First-principles data

In the lab, Pd (Fm-3m) shows a shear modulus of 43 GPa (polycrystal, coarse-grained, fully dense), a Young's modulus of 113 GPa (polycrystal, 291 K, cast, static or longitudinal vibrations), a C11 of 227.1 GPa (single crystal, 300 K) and a C12 of 177.1 GPa (single crystal, 293 K, ultrasonic). Pd [Fm-3m] was studied in DFT-PBEsol, where its density of electronic states g(E) within roughly 0.2 eV on either side of the Fermi level equals 2.123 states/eV per atom, its mean Fermi velocity ⟨vF⟩ equals 2.946 10⁵ m/s, its shear modulus (VRH average) equals 54.46 GPa, its Young's modulus (Voigt–Reuss–Hill average) equals 150.1 GPa, its c11 equals 246.6 GPa and its c12 equals 184.2 GPa.
ZrTa3C4 [Pmm2] was studied in DFT-PBE, where its density of electronic states g(E) within roughly 0.2 eV on either side of the Fermi level equals 0.792 states/eV per atom.
RuNiAl2 [P4/mmm] (+3% biaxial strain in the (001) plane) was studied in DFT (r2SCAN), where its density of electronic states g(E) within roughly 0.2 eV on either side of the Fermi level equals 0.319 states/eV per atom and its mean Fermi velocity ⟨vF⟩ equals 5.790 10⁵ m/s.
Within LDA (VWN), trigonal Pt3Se4Te2 [P3m1] (+2% biaxial strain in the (0001) plane) is found to have a density of electronic states g(E) within roughly 0.2 eV on either side of the Fermi level of 0.342 states/eV per atom.
tetragonal TiRu2Al [P4/mmm] (+3% uniaxial strain along [001]) was studied in DFT-PBE, where its density of electronic states g(E) within roughly 0.2 eV on either side of the Fermi level equals 0.632 states/eV per atom, its mean Fermi velocity ⟨vF⟩ equals 3.808 10⁵ m/s, its E(ε) − E(0) equals 11.05 meV/atom and its σ_uniaxial (tensile > 0) equals 8.091 GPa.
Within PBEsol+SOC, B1 hafnium nitride (at 2 GPa) is found to have a density of electronic states g(E) within roughly 0.2 eV on either side of the Fermi level of 0.295 states/eV per atom and a mean Fermi velocity ⟨vF⟩ of 10.94 10⁵ m/s.
monoclinic CoNi3Ge2Si2 [Pm] (-3% uniaxial strain along [010]) was studied in DFT-PBE, where its density of electronic states g(E) within roughly 0.2 eV on either side of the Fermi level equals 0.296 states/eV per atom.
orthorhombic Ag6GaBi [Pmm2] (-2.25% biaxial strain in the (001) plane) was studied in PW91, where its density of electronic states g(E) within roughly 0.2 eV on either side of the Fermi level equals 0.306 states/eV per atom.
Experimentally, FeCl2 (hexagonal, R-3m) has an ordered moment of 4.4 μB (for Fe, neutron diffraction). 1T-ferrous chloride [P-3m1] was studied in DFT (LDA), where its density of electronic states g(E) within roughly 0.2 eV on either side of the Fermi level equals 0.829 states/eV per atom, its mean Fermi velocity ⟨vF⟩ equals 1.370 10⁵ m/s, its spin polarisation of the electronic states near the Fermi level equals -100 % and its largest local spin magnetic moment μ_spin equals 3.384 Bohr magnetons.
Within DFT (r2SCAN), Sc3BPb [Pm-3m] is found to have a density of electronic states g(E) within roughly 0.2 eV on either side of the Fermi level of 0.214 states/eV per atom.
Within r2SCAN+rVV10, a sheet of TaWTe4 is found to have a density of electronic states g(E) within roughly 0.2 eV on either side of the Fermi level of 0.594 states/eV per atom.
Within DFT-PBEsol, hexagonal Ru5Rh [P-6m2] is found to have a density of electronic states g(E) within roughly 0.2 eV on either side of the Fermi level of 0.878 states/eV per atom.
rhombohedral HfTa4C2N3 [R3m] (at 8 GPa) was studied in r2SCAN+rVV10 (remark: doubtful), where its density of electronic states g(E) within roughly 0.2 eV on either side of the Fermi level equals 0.270 states/eV per atom.
Within DFT-PBE, monoclinic LaNbS4 [Cm] (at 1 GPa) (remark: doubtful) is found to have a density of electronic states g(E) within roughly 0.2 eV on either side of the Fermi level of 0.378 states/eV per atom.
NbP [P-6m2] was studied in DFT (r2SCAN), where its density of electronic states g(E) within roughly 0.2 eV on either side of the Fermi level equals 0.190 states/eV per atom and its mean Fermi velocity ⟨vF⟩ equals 3.587 10⁵ m/s.
tetragonal YPbPSe [P4/mmm] was studied in DFT (r2SCAN), where its density of electronic states g(E) within roughly 0.2 eV on either side of the Fermi level equals 0.025 states/eV per atom.
TiMoGeSi3 [C2] was studied in SCAN, where its density of electronic states g(E) within roughly 0.2 eV on either side of the Fermi level equals 0.371 states/eV per atom.
Within DFT-PBE, orthorhombic Pb2NbSnO6 [Pmm2] is found to have a density of electronic states g(E) within roughly 0.2 eV on either side of the Fermi level of 0.133 states/eV per atom.
Within DFT (r2SCAN), tetragonal KLaRu2O6 [I-42m] (+0.75% biaxial strain in the (001) plane) is found to have a density of electronic states g(E) within roughly 0.2 eV on either side of the Fermi level of 0.280 states/eV per atom, a spin polarisation of the electronic states near the Fermi level of -92.28 %, a largest local spin magnetic moment μ_spin of 1.401 Bohr magnetons, an E(ε) − E(0) of 1.326 meV/atom and an average in-plane normal stress (+ tensile, − compressive) of 2.458 GPa.
monoclinic MoIrGe2 [P21] (-0.8% biaxial strain in the (001) plane) was studied in DFT (r2SCAN), where its density of electronic states g(E) within roughly 0.2 eV on either side of the Fermi level equals 0.585 states/eV per atom.
HfZrNb2N4 [Pmmm] was studied in DFT-PBE, where its density of electronic states g(E) within roughly 0.2 eV on either side of the Fermi level equals 0.458 states/eV per atom.
Within vdW-DF-C09, hexagonal NbPCl [P-6m2] is found to have a density of electronic states g(E) within roughly 0.2 eV on either side of the Fermi level of 0.480 states/eV per atom.
Within DFT (r2SCAN), VNbO4 [Cmmm] is found to have a density of electronic states g(E) within roughly 0.2 eV on either side of the Fermi level of 0.403 states/eV per atom, a spin polarisation of the electronic states near the Fermi level of 82.83 % and a largest local spin magnetic moment μ_spin of 1.341 Bohr magnetons.
Within LAK, tetragonal RuNiPt2 [P4/mmm] (on the lattice of RuNiCu2) is found to have a density of electronic states g(E) within roughly 0.2 eV on either side of the Fermi level of 1.075 states/eV per atom, a mean Fermi velocity ⟨vF⟩ of 3.257 10⁵ m/s, a spin polarisation of the electronic states near the Fermi level of -48.19 % and a largest local spin magnetic moment μ_spin of 1.436 Bohr magnetons.
Within DFT (LDA), YPtGa [P-62m] is found to have a density of electronic states g(E) within roughly 0.2 eV on either side of the Fermi level of 0.657 states/eV per atom.
Within PBEsol+D3(BJ), orthorhombic Ga3NAs2 [Imm2] is found to have a density of electronic states g(E) within roughly 0.2 eV on either side of the Fermi level of 0.030 states/eV per atom.
Within DFT-PBEsol, CuPt-type GaAs0.5Sb0.5 (on the lattice of Al2AsSb) (remark: doubtful) is found to have a density of electronic states g(E) within roughly 0.2 eV on either side of the Fermi level of 0.029 states/eV per atom.
Within DFT-PBEsol, beta-lithium aluminide [Fd-3m] (+2% biaxial strain in the (111) plane, other dimensions held) is found to have a density of electronic states g(E) within roughly 0.2 eV on either side of the Fermi level of 0.182 states/eV per atom, a mean Fermi velocity ⟨vF⟩ of 5.618 10⁵ m/s, an E(ε) − E(0) of 4.560 meV/atom and an average in-plane normal stress (+ tensile, − compressive) of 2.436 GPa.
Experiment gives FeCo (Pm-3m) an ordered moment of 2.9 μB (for Fe, ordered alloy, neutron diffraction and magnetometer). Within DFT-PBEsol, CsCl-type FeCo is found to have a density of electronic states g(E) within roughly 0.2 eV on either side of the Fermi level of 0.761 states/eV per atom, a mean Fermi velocity ⟨vF⟩ of 3.691 10⁵ m/s, a spin polarisation of the electronic states near the Fermi level of -58.29 % and a largest local spin magnetic moment μ_spin of 2.722 Bohr magnetons.
Within DFT-PBEsol, tetragonal TiNbO4 [I-4m2] is found to have a density of electronic states g(E) within roughly 0.2 eV on either side of the Fermi level of 0.586 states/eV per atom, a spin polarisation of the electronic states near the Fermi level of 54.01 % and a largest local spin magnetic moment μ_spin of 0.384 Bohr magnetons.
Within DFT-PBE, cubic antimony [Fm-3m] is found to have a density of electronic states g(E) within roughly 0.2 eV on either side of the Fermi level of 0.720 states/eV per atom and a mean Fermi velocity ⟨vF⟩ of 13.45 10⁵ m/s.
trigonal ScTaSe2Te2 [P3m1] (-1% uniaxial strain along [11-20]) was studied in rev-vdW-DF2 (remark: doubtful: the k-mesh, or the interpolation on it, may be too coarse), where its density of electronic states g(E) within roughly 0.2 eV on either side of the Fermi level equals 0.643 states/eV per atom.